Computed values

Within r2SCAN + SOC, Sn2 Ta5 V1 (P4̄m2, tetragonal) is found to have an orbital moments (spins along c, V) of -0.107 μB and an orbital moments (spins along a, V) of -0.140 μB.
Ti4MoCo5 (P4/mmm) was studied in r2SCAN + SOC, where its orbital moments (spins along a, Mo) equals -0.009 μB.
Within r2SCAN + SOC, CrPd5 (P-62m) is found to have an orbital moments (spins along c, Cr) of 0.038 μB and an orbital moments (spins along a, Cr) of 0.032 μB.
Co1 Fe3 (P2/m, monoclinic) was studied in r2SCAN + SOC, where its orbital moments (spins along [0.93 0 1], Co) equals 0.076 μB.
Within r2SCAN + SOC, Sr3EuCl8 (I4/mmm) is found to have an orbital moments (spins along c, Eu) of 0.005 μB and an orbital moments (spins along a, Eu) of 0.005 μB.
Cr1 Ir2 Nb1 (P4/mmm, tetragonal) was studied in r2SCAN + SOC, where its orbital moments (spins along b, Ir) equals 0.051 μB, its orbital moments (spins along a, Cr) equals 0.036 μB and its orbital moments (spins along a, Ir) equals 0.009 μB.
Mn1 Pt3 Se8 (R3̄m, rhombohedral) was studied in r2SCAN + SOC, where its orbital moments (spins along [0.50 1 0.16], Mn) equals 0.025 μB.
Co6 Fe1 Mo1 (P4/mmm, tetragonal) was studied in r2SCAN + SOC, where its orbital moments (spins along c, Mo) equals 0.011 μB, its orbital moments (spins along c, Fe) equals 0.052 μB, its orbital moments (spins along a, Mo) equals 0.005 μB and its orbital moments (spins along a, Fe) equals 0.051 μB.
Within r2SCAN + SOC, F7 Mn1 Rb3 (P4/mbm, tetragonal) is found to have an orbital moments (spins along c, Mn) of -0.015 μB.
Within r2SCAN + SOC, Ca1 Fe1 Ge2 Pd1 (I4̄m2, tetragonal) is found to have an orbital moments (spins along c, Fe) of 0.048 μB, an orbital moments (spins along c, Ge) of -0.003 μB, an orbital moments (spins along a, Fe) of 0.070 μB and an orbital moments (spins along a, Ge) of 0.000 μB.
Au1 Co1 Pd4 (Pmmm, orthorhombic) was studied in r2SCAN + SOC, where its orbital moments (spins along c, Au) equals 0.011 μB.
Within r2SCAN + SOC, Mn1 Pt2 Zn1 (I4/mmm, tetragonal) is found to have an orbital moments (spins along c, Mn) of 0.037 μB and an orbital moments (spins along a, Mn) of 0.032 μB.
Within r2SCAN + SOC, Co1 Ir2 (P3̄m1, trigonal) is found to have an orbital moments (spins along c, Ir) of 0.020 μB, an orbital moments (spins along a, Co) of 0.076 μB and an orbital moments (spins along a, Ir) of 0.028 μB.
Within r2SCAN + SOC, Fe2 Ga9 Sr1 (P6/mmm, hexagonal) is found to have an orbital moments (spins along c, Fe) of 0.029 μB and an orbital moments (spins along a, Fe) of 0.040 μB.
Within r2SCAN + SOC, FeNi2Ir (I-4m2) is found to have an orbital moments (spins along c, Ir) of 0.085 μB and an orbital moments (spins along a, Ir) of 0.080 μB.
Co2 Pt3 Rh1 (Cmmm, orthorhombic) was studied in r2SCAN + SOC, where its orbital moments (spins along c, Rh) equals 0.081 μB and its orbital moments (spins along b, Rh) equals 0.047 μB.
Within r2SCAN + SOC, Cu2 Rh1 (P3̄m1, trigonal) is found to have an orbital moments (spins along c, Rh) of 0.010 μB and an orbital moments (spins along a, Rh) of 0.048 μB.
Within r2SCAN + SOC, Sb1 Sn1 V1 (Fmmm, orthorhombic) is found to have an orbital moments (spins along c, V) of -0.009 μB.
Within r2SCAN + SOC, Gd1 Ge1 O6 Sb1 (P312, trigonal) is found to have an orbital moments (spins along c, Gd) of 0.015 μB and an orbital moments (spins along [1 −1 0], Gd) of 0.016 μB.
Within r2SCAN + SOC, In1 Ni5 Pt6 (P2/m, monoclinic) is found to have an orbital moments (spins along [−0.97 0 1], In) of -0.004 μB and an orbital moments (spins along b, In) of -0.004 μB.
Ag1 Ga2 Ir2 Mn1 Ti2 (P4̄m2, tetragonal) was studied in r2SCAN + SOC, where its orbital moments (spins along c, Mn) equals 0.025 μB and its orbital moments (spins along a, Mn) equals 0.034 μB.
Within r2SCAN + SOC, Co3 Fe1 Mg2 (R3̄m, rhombohedral) is found to have an orbital moments (spins along c, Fe) of 0.055 μB and an orbital moments (spins along a, Fe) of 0.069 μB.
Co2 Ga1 Sr1 (R3̄m, rhombohedral) was studied in r2SCAN + SOC, where its orbital moments (spins along c, Ga) equals -0.004 μB and its orbital moments (spins along a, Ga) equals 0.006 μB.
Hf2VFe3 (R-3m) was studied in r2SCAN + SOC, where its orbital moments (spins along c, V) equals -0.075 μB, its orbital moments (spins along c, Fe) equals 0.045 μB and its orbital moments (spins along a, Hf) equals -0.024 μB.